Simulation summary

[PBEsol (partly with r²SCAN force constants) + T-matrix] β-silicon carbide, Sn on the C site, charge state +3, 3 unpaired electrons (remark: not checked against measurements; the defect's scattering is probably a little low; a charged defect's resonance can depend on the cell's size; leaves out scattering by the defect's spin or reorientation; from a small supercell, whose images affect the defect strongly): lowest resonant phonon-scattering frequency (sharp or broad, from the scattering phase shifts) = 3.0 THz
[HSE06 (partly with r²SCAN force constants) + T-matrix] ZnInGaO4 (indium gallium zinc oxide) (space group #160), Fe on the In site, ordered cell, defect charge +2, 2S = 3 (remark: not checked against measurements; the defect's scattering is probably a little low; a charged defect's resonance can depend on the cell's size; leaves out scattering by the defect's spin or reorientation; the change in the bonds probably reaches beyond the atoms calculated; the real, disordered material conducts heat much less well): lowest resonant phonon-scattering frequency (sharp or broad, from the scattering phase shifts) = 2.5 THz
[r²SCAN + T-matrix] C (carbon) (space group #227), substitutional Sc, charge state +1 (remark: not checked against measurements; rough, as its electronic state depends on the k-points): lowest resonant phonon-scattering frequency (sharp or broad, from the scattering phase shifts) = 3.9 THz
[PBEsol (partly with r²SCAN force constants) + T-matrix] tetragonal rutile tin dioxide, Er on the Sn site, charge state -1 (remark: not checked against measurements; the defect's scattering is probably a little low; a charged defect's resonance can depend on the cell's size): lowest resonant phonon-scattering frequency (sharp or broad, from the scattering phase shifts) = 1.9 THz